First-principles data

crystal  system  functional  remark  result
Si36N22C28H54 model of a-SiCN:H at 39 at% H  reaction Si-CH3 + HBr → Si-Br + CH4 of one molecule with one Si-CH3 bond, single typical site: bond length 1.86 Å, Si under attack with 2 N and 2 C neighbors, departing C with 3 H and 1 Si neighbors and angles to the bond of 110°, 110° and 113°  PBE0-D3(BJ) on r2SCAN+rVV10 geometries  the glass is a bond-switching model; the highest of 2 saddles  calculated Eg(Γ) at the transition state 5.58 eV
Si46N32C26H28 model of a-SiCN:H at 21 at% H  reaction Si-N + HF → Si-F + H-N of one molecule with one Si-N bond, for a single 1.77 Å bond selected for its low transition-state energy, attacked Si coordinated by 1 H and 3 N, leaving N by 3 Si at 113° and 116° to that bond  PBE0-D3(BJ) on r2SCAN+rVV10 geometries  the glass is a bond-switching model; this glass's gap and easiest reactions may be those of defects  calculated zone-centre energy gap of the cell prior to the molecule's arrival 4.64 eV; calculated HOMO–LUMO gap of the reactant-complex cell at Γ 4.66 eV; calculated Eg(Γ) at the transition state 4.67 eV; calculated Γ-point band gap of the product supercell 4.74 eV
borophosphosilicate glass (Si28B6P4O75, B:P:Si = 3:2:14)  reaction P=O + NH3 → P(NH2)-OH of one molecule with one P=O bond, representative site with d(P=O) = 1.45 Å, nearest-neighbour O at 1.45, 1.57, 1.57 and 1.60 Å from the attacked P, =O atom bound to 1 P  PBE0-D3(BJ) on r2SCAN+rVV10 geometries  the glass is a bond-switching model  calculated zone-centre energy gap of the cell prior to the molecule's arrival 7.77 eV; calculated HOMO–LUMO gap of the reactant-complex cell at Γ 7.64 eV; calculated Eg(Γ) at the transition state 6.87 eV; calculated Γ-point band gap of the product supercell 6.88 eV
HfSiO4 with an amorphous structure  reaction Hf-O + NH3 → Hf-NH2 + H-O of one molecule with one Hf-O bond, at a typical 2.16 Å bond making Hf–O–Hf angles of 90° and 147°, target Hf bonded to 7 O, leaving O to 3 Hf  PBE0-D3(BJ) on r2SCAN+rVV10 geometries  a learned potential made the glass  calculated zone-centre energy gap of the cell prior to the molecule's arrival 6.71 eV; calculated HOMO–LUMO gap of the reactant-complex cell at Γ 6.68 eV
amorphous carbon-doped silicon oxide (SiCOH) with a methyl/Si molar ratio of two thirds (represented by Si27C18O45H54)  reaction Si-CH3 + HCl → Si-Cl + CH4 of one molecule with one Si-CH3 bond, single typical site: bond length 1.84 Å, Si under attack with 3 O and 1 C neighbors, departing C with 3 H and 1 Si neighbors and angles to the bond of 107°, 112° and 113°  PBE0-D3(BJ) on r2SCAN+rVV10 geometries  the glass is a bond-switching model  calculated zone-centre energy gap of the cell prior to the molecule's arrival 7.91 eV; calculated HOMO–LUMO gap of the reactant-complex cell at Γ 7.92 eV; calculated Eg(Γ) at the transition state 6.38 eV; calculated Γ-point band gap of the product supercell 7.95 eV
TiO2 with an amorphous structure  reaction Ti-O + H2 → Ti-H + H-O of one molecule with one Ti-O bond, at a typical 1.92 Å bond making Ti–O–Ti angles of 102° and 160°, target Ti bonded to 6 O, leaving O to 3 Ti  PBE0-D3(BJ) on r2SCAN+rVV10 geometries  a learned potential made the glass  calculated zone-centre energy gap of the cell prior to the molecule's arrival 4.96 eV; calculated HOMO–LUMO gap of the reactant-complex cell at Γ 4.92 eV
methyl-terminated OSG (SiCOH) with Me/Si ≈ 0.33 (Si30C10O55H30 cell)  reaction Si-O + H2O → Si-OH + H-O of one molecule with one Si-O bond, one scissile bond of 1.62 Å selected for a low-lying transition state, with 4 O around the target Si and 2 Si around the leaving O, whose other bond is at 122° to it  PBE0-D3(BJ) on r2SCAN+rVV10 geometries  the glass is a bond-switching model  calculated zone-centre energy gap of the cell prior to the molecule's arrival 8.08 eV; calculated HOMO–LUMO gap of the reactant-complex cell at Γ 7.96 eV; calculated Eg(Γ) at the transition state 8.01 eV; calculated Γ-point band gap of the product supercell 8.06 eV
SrTiO3 with an amorphous structure  reaction Ti-O + H2O → Ti-OH + H-O of one molecule with one Ti-O bond, for cleavage of one typical 1.83 Å bond between the Ti under attack (bound to 5 O) and the departing O (bound to 2 Ti and 2 Sr, at 90°, 94° and 129° to that bond)  PBE0-D3(BJ) on r2SCAN+rVV10 geometries  a learned potential made the glass  calculated zone-centre energy gap of the cell prior to the molecule's arrival 5.65 eV; calculated HOMO–LUMO gap of the reactant-complex cell at Γ 5.61 eV
Al2O3 with an amorphous structure  reaction Al-O + H2O → Al-OH + H-O of one molecule with one Al-O bond, at a typical 1.95 Å bond making Al–O–Al angles of 98° and 121°, target Al bonded to 5 O, leaving O to 3 Al  PBE0-D3(BJ) on r2SCAN+rVV10 geometries  a learned potential made the glass  calculated zone-centre energy gap of the cell prior to the molecule's arrival 6.40 eV; calculated HOMO–LUMO gap of the reactant-complex cell at Γ 6.39 eV; calculated Eg(Γ) at the transition state 6.36 eV; calculated Γ-point band gap of the product supercell 6.38 eV
amorphous SiO2 containing one OH for every six silicon atoms (simulated as Si36O75H6)  reaction Si-OH + HF → Si-F + H2O of one molecule with one Si-OH bond, attack at Si with 4 O nearest neighbors, breaking a typical 1.61 Å bond to O, which has 1 H and 1 Si as neighbors and a bond angle of 127°  PBE0-D3(BJ) on r2SCAN+rVV10 geometries  the glass is a bond-switching model  calculated zone-centre energy gap of the cell prior to the molecule's arrival 8.20 eV; calculated HOMO–LUMO gap of the reactant-complex cell at Γ 8.17 eV; calculated Γ-point band gap of the product supercell 8.18 eV
amorphous Si4O5N2  reaction Si-O + HF → Si-F + H-O of one molecule with one Si-O bond, at one 1.61 Å bond picked as typical, with the attacked Si bonded to 2 O and 2 N, and the leaving O to 2 Si at an angle of 167° to the bond  PBE0-D3(BJ) on r2SCAN+rVV10 geometries  a learned potential made the glass  calculated zone-centre energy gap of the cell prior to the molecule's arrival 6.07 eV; calculated HOMO–LUMO gap of the reactant-complex cell at Γ 6.10 eV; calculated Γ-point band gap of the product supercell 6.11 eV
non-crystalline SiC hydrogenated to 42 at.% H (cell formula Si40C44H60)  reaction Si-CH3 + H2O → Si-OH + CH4 of one molecule with one Si-CH3 bond, at one 1.89 Å bond picked for a low product, with the attacked Si bonded to 3 C and 1 Si, and the leaving C to 3 H and 1 Si at angles of 107°, 107° and 119° to the bond  PBE0-D3(BJ) on r2SCAN+rVV10 geometries  the glass is a bond-switching model  calculated zone-centre energy gap of the cell prior to the molecule's arrival 4.67 eV; calculated HOMO–LUMO gap of the reactant-complex cell at Γ 4.68 eV; calculated Eg(Γ) at the transition state 4.58 eV; calculated Γ-point band gap of the product supercell 4.65 eV